First-principles data

With HSE06 on r2SCAN geometries, we obtain for an O atom (bonded to 2 Ga and 1 Zn; 3.15 Å from the defect) at an O vacancy holding two H (charge 0; as two H on metals; the missing O was bonded to 2 In and 1 Ga; nearest metals Ga at 1.8 Å, In at 2.1 Å, In at 2.5 Å, Ga at 3.0 Å and Zn at 3.0 Å) in amorphous mixed oxide of indium, gallium and zinc in the atomic proportions 2:3:1 (remark: such values missed their lab check; a learned potential made the glass) a C_Q (e²qQ/h) of ¹⁷O of 6.09 MHz.
With DFT-r2SCAN, we obtain for an O atom (bonded to 2 In and 1 Ga; 3.00 Å from the defect) at an O vacancy (charge +2; the missing O was bonded to 2 In and 1 Ga; nearest metals Ga at 2.4 Å, In at 2.4 Å, In at 2.4 Å, Zn at 3.0 Å and In at 3.6 Å) in amorphous In-Ga-Zn oxide (In:Ga:Zn = 1:2:1) (remark: such values missed their lab check; a learned potential made the glass) a C_Q (e²qQ/h) of ¹⁷O of 6.40 MHz and a quadrupole asymmetry parameter η of 0.46.
Calculations on an O atom (bonded to 2 Ga and 1 Zn; 3.31 Å from the defect) at an O vacancy (charge +2; the missing O was bonded to 1 Ga and 2 Zn; nearest metals Zn at 2.0 Å, Ga at 2.0 Å, Zn at 2.2 Å, Ga at 3.2 Å and Zn at 3.2 Å) in amorphous Ga-Zn-O with Ga:Zn = 1:2 with HSE06 on r2SCAN geometries (remark: such values missed their lab check; a learned potential made the glass; includes a lasting rearrangement of the glass) yield a C_Q (e²qQ/h) of ¹⁷O of 5.27 MHz.
Calculations on an O atom (bonded to 1 Ga and 2 Zn at 1.83 to 2.00 Å) in amorphous Ga-Zn-O with Ga:Zn = 1:5 (defect-free, melt-quenched sample 7) with HSE06 on r2SCAN geometries (remark: such values missed their lab check; a learned potential made the glass) yield a C_Q (e²qQ/h) of ¹⁷O of -1.97 MHz.
With LAK on r2SCAN geometries, we obtain for an O atom (neighbours Ga at 1.78 Å (which has 4 O), Ga at 1.84 Å (4 O), In at 2.25 Å (6 O); 3.31 Å from the defect) at an O vacancy holding one H (charge -1; as H on metal; the missing O was bonded to 3 Ga; nearest metals Ga at 2.0 Å, Ga at 2.0 Å, Ga at 2.6 Å, In at 3.2 Å and Ga at 3.3 Å) in amorphous In-Ga-O with In:Ga = 1:2 (remark: such values missed their lab check; a learned potential made the glass; metals trap two of the electrons, and in HSE06 such forms are almost never as stable as charge +1) a C_Q (e²qQ/h) of ¹⁷O of -3.77 MHz and a quadrupole asymmetry parameter η of 0.75.
With HSE06 on r2SCAN geometries, we obtain for an O atom (bonded to 2 In and 1 Zn; 2.76 Å from the defect) at an O vacancy with one H 2.1 Å away (charge -1; as H on metal; the missing O was bonded to 3 In and 1 Zn; the metals nearest to the vacant site are Zn at 1.7 Å, In at 1.7 Å, In at 2.1 Å, In at 2.6 Å and Zn at 3.6 Å) in amorphous mixed oxide of indium, gallium and zinc in the atomic proportions 2:1:2 (remark: such values missed their lab check; a learned potential made the glass; it may ionize in a larger cell; metals trap two of the electrons, and in HSE06 such forms are almost never as stable as charge +1) a C_Q (e²qQ/h) of ¹⁷O of 5.61 MHz.
Calculations on an O atom (bonded to 1 In and 3 Zn at 1.93 to 2.11 Å) in amorphous mixed oxide of indium, gallium and zinc in the atomic proportions 2:1:3 (defect-free, melt-quenched sample 3) with DFT-r2SCAN (remark: such values missed their lab check; a learned potential made the glass) yield a C_Q (e²qQ/h) of ¹⁷O of 2.23 MHz and a quadrupole asymmetry parameter η of 0.64.
Calculations on an O atom (bonded to 3 In and 1 Ga at 1.93 to 2.46 Å) in amorphous In-Ga oxide (In:Ga = 3:1) (defect-free, quenched sample 6) with HSE06 on r2SCAN geometries (remark: such values missed their lab check; a learned potential made the glass; the sign means little, as η is near 1) yield a C_Q (e²qQ/h) of ¹⁷O of -3.11 MHz.